Simulation summary

- Tb(NO3)3 (space group P21/c): r2SCAN+rVV10 effective hole mass for density of states calculations 12 m_0, Nv at room temperature 1e+21 cm^-3, energy separation between the two highest valence bands 0.00 eV
- DyTeI (space group Pmmn): r2SCAN+rVV10 effective hole mass for density of states calculations 1.1 m_0, Nv at room temperature 3e+19 cm^-3, energy separation between the two highest valence bands 0.13 eV
- Br2Cu3O6Te2 (space group No. 12): r2SCAN+rVV10 effective hole mass for density of states calculations 5.0 m_0, Nv at room temperature 2.8e+20 cm^-3, E(VB) − E(VB−1) in the spin channel of the valence-band maximum 0.02 eV
- RbH2SeI (space group Pmma): r2SCAN+rVV10 effective hole mass for density of states calculations 2.3 m_0, Nv at room temperature 8.9e+19 cm^-3, energy separation between the two highest valence bands 0.00 eV
- HRbSi (space group No. 11): r2SCAN+rVV10 effective hole mass for density of states calculations 2.2 m_0, Nv at room temperature 8.2e+19 cm^-3, energy separation between the two highest valence bands 1.02 eV
- MgV6O5F19 (space group P1): r2SCAN+U+rVV10 effective hole mass for density of states calculations 12 m_0, Nv at room temperature 1e+21 cm^-3, E(VB) − E(VB−1) in the spin channel of the valence-band maximum 0.02 eV
- CuS5Sb2Sc (space group No. 36): r2SCAN+rVV10 effective hole mass for density of states calculations 1.6 m_0, Nv at room temperature 5e+19 cm^-3, energy separation between the two highest valence bands 0.05 eV
- HSeZn (space group No. 12): r2SCAN+rVV10 effective hole mass for density of states calculations 3.1 m_0, Nv at room temperature 1.3e+20 cm^-3, energy separation between the two highest valence bands 0.00 eV
- LiPS4Tl2 (space group No. 70): r2SCAN+rVV10 effective hole mass for density of states calculations 2.5 m_0, Nv at room temperature 9.9e+19 cm^-3, energy separation between the two highest valence bands 0.00 eV
- AgBi2Cl8 (space group P-1): r2SCAN+rVV10 effective hole mass for density of states calculations 12 m_0, Nv at room temperature 1e+21 cm^-3, E(VB) − E(VB−1) in the spin channel of the valence-band maximum 0.37 eV
- CuIP4Se4 (space group No. 64): r2SCAN+rVV10 effective hole mass for density of states calculations 1.5 m_0, Nv at room temperature 4.4e+19 cm^-3, energy separation between the two highest valence bands 0.09 eV
- C10H11CoNO8 (space group No. 4): r2SCAN+rVV10 effective hole mass for density of states calculations 10 m_0, Nv at room temperature 8.4e+20 cm^-3, E(VB) − E(VB−1) in the spin channel of the valence-band maximum 0.18 eV
- FGeN (space group No. 36): r2SCAN+rVV10 effective hole mass for density of states calculations 2.6 m_0, Nv at room temperature 1.1e+20 cm^-3, energy separation between the two highest valence bands 1.41 eV
- C2H6CuISe (space group No. 14): r2SCAN+rVV10 effective hole mass for density of states calculations 4.3 m_0, Nv at room temperature 2.3e+20 cm^-3, energy separation between the two highest valence bands 0.00 eV
- BiGdI6 (space group No. 5): r2SCAN+rVV10 effective hole mass for density of states calculations 3.1 m_0, Nv at room temperature 1.4e+20 cm^-3, E(VB) − E(VB−1) in the spin channel of the valence-band maximum 0.02 eV, energy separation between the spin-up and spin-down valence-band maxima 0.04 eV
- O3Sn2 (space group No. 12): r2SCAN+rVV10 effective hole mass for density of states calculations 3.6 m_0, Nv at room temperature 1.7e+20 cm^-3, energy separation between the two highest valence bands 0.76 eV
- Cl19LiNb6 (space group No. 51): r2SCAN+rVV10 effective hole mass for density of states calculations 4.6 m_0, Nv at room temperature 2.5e+20 cm^-3, energy separation between the two highest valence bands 0.00 eV
- AtBrCa (space group No. 12): r2SCAN+rVV10 effective hole mass for density of states calculations 3.6 m_0, Nv at room temperature 1.7e+20 cm^-3, energy separation between the two highest valence bands 0.02 eV
- PaAsS4 (space group C2): r2SCAN+rVV10 effective hole mass for density of states calculations 2.1 m_0, Nv at room temperature 7.7e+19 cm^-3, energy separation between the two highest valence bands 0.72 eV
- H2KN (space group No. 11): r2SCAN+rVV10 effective hole mass for density of states calculations 4.6 m_0, Nv at room temperature 2.5e+20 cm^-3, energy separation between the two highest valence bands 0.24 eV
- DyErSe2Br2 (space group Pmm2): r2SCAN+rVV10 effective hole mass for density of states calculations 1.7 m_0, Nv at room temperature 5.7e+19 cm^-3, energy separation between the two highest valence bands 0.02 eV
- C4H8ClCuOS (space group No. 14): r2SCAN+rVV10 effective hole mass for density of states calculations 17 m_0, Nv at room temperature 1.8e+21 cm^-3, energy separation between the two highest valence bands 0.00 eV
- Cl2Rh2STe (space group No. 8): r2SCAN+rVV10 effective hole mass for density of states calculations 3.4 m_0, Nv at room temperature 1.6e+20 cm^-3, energy separation between the two highest valence bands 0.37 eV
- S6TiZr (space group No. 6): r2SCAN+rVV10 effective hole mass for density of states calculations 1.7 m_0, Nv at room temperature 5.7e+19 cm^-3, energy separation between the two highest valence bands 0.05 eV
- C8H7BaNO5 (space group No. 2): r2SCAN+rVV10 effective hole mass for density of states calculations 16 m_0, Nv at room temperature 1.6e+21 cm^-3, energy separation between the two highest valence bands 0.01 eV
- gypsum (CaSO4·2H2O): r2SCAN+rVV10 effective hole mass for density of states calculations 21 m_0, Nv at room temperature 2.3e+21 cm^-3, energy separation between the two highest valence bands 0.00 eV
- Hg2IBr3 (space group Pmm2): r2SCAN+rVV10 effective hole mass for density of states calculations 3.1 m_0, Nv at room temperature 1.4e+20 cm^-3, energy separation between the two highest valence bands 0.12 eV
- B2F8Ge (space group No. 5): r2SCAN+rVV10 effective hole mass for density of states calculations 11 m_0, Nv at room temperature 9.5e+20 cm^-3, energy separation between the two highest valence bands 1.03 eV
- Bi10Ca2O17 (space group No. 1): r2SCAN+rVV10 effective hole mass for density of states calculations 10 m_0, Nv at room temperature 8.3e+20 cm^-3, energy separation between the two highest valence bands 0.01 eV
- LiSbO2 (space group P21/c): r2SCAN+rVV10 effective hole mass for density of states calculations 9.6 m_0, Nv at room temperature 7.5e+20 cm^-3, energy separation between the two highest valence bands 0.00 eV
- C3H16Cd2N2O14S3 (space group No. 2): r2SCAN+rVV10 effective hole mass for density of states calculations 12 m_0, Nv at room temperature 9.8e+20 cm^-3, energy separation between the two highest valence bands 0.00 eV
- AuF6Pd2 (space group No. 12): r2SCAN+rVV10 effective hole mass for density of states calculations 2.8 m_0, Nv at room temperature 1.2e+20 cm^-3, E(VB) − E(VB−1) in the spin channel of the valence-band maximum 0.31 eV